Formula & System & Theory & Remark & Calculated forbidden energy gap of the dopant-free host [eV] \\
\hline
Ge (Fd-3m) with Te on 1.56% of the Ge sites (6.8×10²⁰ cm⁻³) & periodic array of neutral dopants, at the undoped r2SCAN lattice, no spin-orbit coupling, conduction band edge taken at L & LAK on r²SCAN geometries & not checked against measurements & 0.754 \\
rhombohedral InGaZnO$_{4}$ (R3m) with Nb substituting for 25% of the Zn (3.1×10²¹ dopants per cm³) & crystal with separate Ga and Zn layers, neutral dopants in a periodic supercell, undoped r2SCAN lattice parameters, without SOC & LAK on r²SCAN geometries & not checked against measurements & 1.981 \\
2H-WS$_{2}$ (P63/mmc) substitutionally doped with nitrogen to 7.7×10²⁰ cm⁻³ (2.08% of the sulfur sites) & periodically doped bulk layered solid, neutral dopants, cell held at the pristine r2SCAN+rVV10 size and shape, no spin-orbit interaction & HSE06 on r²SCAN+rVV10 geometries & not checked against measurements & 1.576 \\
ZnO in the P63mc structure containing 8.8×10²⁰ molybdenum impurities per cubic centimeter on 2.08% of the zinc lattice positions & periodic dopants in the neutral charge state, lattice vectors of the r2SCAN-relaxed undoped host, spin-orbit effects omitted & TASK on r²SCAN geometries & not checked against measurements & 2.066 \\
Si-doped InAs (F-43m, 6.25% of As sites substituted, 1.1×10²¹ cm⁻³) & without spin-orbit coupling, r2SCAN+rVV10 cell size and shape kept as before doping, periodically spaced neutral dopants & TASK on r²SCAN geometries & not checked against measurements & 0.654 \\
Al-substituted Ge (Fd-3m, dopant site fraction 3.12%, dopant density 1.4×10²¹ cm⁻³) & neutral dopants arranged periodically, fixed undoped r2SCAN cell, without spin-orbit interaction, E$_{c}$ evaluated at L & HSE06 on r²SCAN geometries & not checked against measurements; the band edge that is followed isn't the host's outermost in this method & 0.733 \\
rhombohedral InGaZnO$_{4}$ (R3m) with W substituting for 25% of the In (3.1×10²¹ dopants per cm³) & crystal with separate Ga and Zn layers, neutral dopants in a periodic supercell, undoped r2SCAN lattice parameters, without SOC & DFT (r2SCAN) & not checked against measurements & 1.748 \\
InAs (F-43m) with C on 3.12% of the In sites (5.6×10²⁰ cm⁻³) & periodic array of neutral dopants, at the undoped r2SCAN+rVV10 lattice, no spin-orbit coupling & TASK on r²SCAN geometries & not checked against measurements & 0.673 \\
2H-WSe$_{2}$ (P63/mmc) doped on the W site to Nb/(Nb + W) = 12.5% (2.0×10²¹ cm⁻³) & periodically doped bulk layered solid, neutral dopants, cell held at the pristine r2SCAN+rVV10 size and shape, no spin-orbit interaction & TASK on r²SCAN+rVV10 geometries & not checked against measurements & 1.395 \\
ZnO (P63mc) with H on 6.25% of the O sites (2.6×10²¹ cm⁻³) & periodic array of neutral dopants, at the undoped r2SCAN lattice, site symmetry 3m, no spin-orbit coupling & HSE06 on r²SCAN geometries & not checked against measurements & 2.514 \\
cubic SiC (3C, F-43m) doped with 4.5×10²⁰ cm⁻³ Te (0.926% of the Si sites) & periodic dopants in the neutral charge state, lattice vectors of the r2SCAN-relaxed undoped host, spin-orbit effects omitted & DFT (r2SCAN) & not checked against measurements & 1.720 \\
SiGe:Bi (F-43m, N_Bi = 3.7×10²⁰ cm⁻³, 1.56% of Ge sites) & ordered alloy, periodically repeated neutral dopants, lattice constants fixed at the undoped r2SCAN values, no SOC & TASK on r²SCAN geometries & not checked against measurements & 1.105 \\
2H-MoSe$_{2}$ (P63/mmc) substitutionally doped with chlorine to 6.7×10²⁰ cm⁻³ (2.08% of the selenium sites) & periodically doped bulk layered solid, neutral dopants, cell held at the pristine r2SCAN+rVV10 size and shape, no spin-orbit interaction & HSE06 on r²SCAN+rVV10 geometries & not checked against measurements & 1.388 \\
SiGe:Bi (F-43m, N_Bi = 7.3×10²⁰ cm⁻³, 3.12% of Si sites) & ordered alloy, periodically repeated neutral dopants, lattice constants fixed at the undoped r2SCAN values, no SOC & TASK on r²SCAN geometries & not checked against measurements & 1.105 \\
SnO2 (P42/mnm) with Br on 3.12% of the O sites (1.7×10²¹ cm⁻³) & periodic array of neutral dopants, at the undoped r2SCAN lattice, site symmetry m, no spin-orbit coupling & HSE06 on r²SCAN geometries & not checked against measurements & 2.827 \\
3C-SiC (F-43m) containing 1.8×10²¹ cm⁻³ of substitutional In_C (3.7% of the C sublattice) & periodic dopants in the neutral charge state, lattice vectors of the r2SCAN-relaxed undoped host, spin-orbit effects omitted & TASK on r²SCAN geometries & not checked against measurements & 1.990 \\